When the (100) surface of Ga2AlAs3 (C2) (18.0 Å film) is calculated with rSCAN, the E_vac − E_VBM is 5.4 eV.

When a Ga_Zn center in ZnCu2Au (P4/mmm, #123) (1 out of 8) is calculated with GGA-PBEsol, the DOS near EF (about ±0.4 eV) is 0.310 states/eV per atom.

We ran r²SCAN on Cu substituting for Nb in Nb2C (P-3m1) (1 in 18) and found that its unit cell dimension a is 3.124 Å, its length of lattice vector c is 4.953 Å, its average distance from the dopant site to its 3 nearest neighbors is 2.258 Å and its ΔV/V (per-atom volumes) is -1.098 %.

When a CuNb2C MAX phase(11-20) slab (t_film = 4.7 Å) is calculated with GGA-PBEsol, the surface energy γ is 2.6 J m-2.

When Sn4Ag (P4/nbm, #125) is calculated with DFT-LDA (remark: doubtful: it includes the strain energy of another functional's geometry), the heat of formation is 0.0 eV atom⁻¹.

When Lu12AsPS8 (Amm2) is calculated with SOGGA, the calculated bandgap is 0.0 eV.

We ran MACE-MPA-0+D3(BJ) (machine-learned potential) on a neutral V_O center (site 2 of 2) in Al2BiLaO6 (R3, #146) (relative to the pure elements, supercell of 40 atoms) and found that its defect formation energy is 6.1 eV.

When Rh3CoY2B4C2 (C222, #21) is calculated with GGA-PBEsol, the average volume per atom is 12 A^3/atom.

We ran M08-HX on Zn substituting for Hg in HgCN2 (P21/c) (25% Zn) and found that its calculated widest DOS gap near the Fermi level EF is 5.550 eV and its calculated E_gap (HOMO-LUMO) is 5.550 eV.

We ran GGA-PBEsol on a ScFrSe2(11-20) slab (P6_3/mmc, #194) (t_film = 6.0 Å) and found that its E_vac − E_VBM is 3.8 eV.

We ran HSE on a neutral O_i center in Pd6LuNaO8 (Pm-3, #200) (supercell size: 32 atoms) and found that its calculated widest DOS gap near the Fermi level EF is 0.656 eV and its calculated E_gap (HOMO-LUMO) is 0.656 eV.

We ran HSE on a C_N center in InSc2MgN (P4/mmm, #123) (1 out of 8) and found that its DOS near EF (about ±0.4 eV) is 0.169 states/eV per atom.

When an In2CuAsS2(100) slab (I-4m2, #119) (t_film = 10.2 Å) is calculated with r2SCAN+D3(BJ), the vacuum work function is 4.5 eV.

When MoW2ZrS6Te2 (Imm2) is calculated with r2SCAN+D3(BJ), the DOS near EF (about ±0.4 eV) is 0.404 states/eV per atom and the energy relative to the composition-weighted average of W3ZrS6Te2 and Mo3ZrS6Te2 in their Imm2 forms is 12.73 meV atom⁻¹.

We ran HSE12 on a SnTiZr(001) slab (P4/nmm, #129) (t_film = 7.7 Å) and found that its DOS near EF (about ±0.2 eV) is 0.427 states/eV per atom.

We ran r²SCAN on Fe6Ni8AlGa (Cmmm) and found that its average volume per atom is 11 A^3/atom.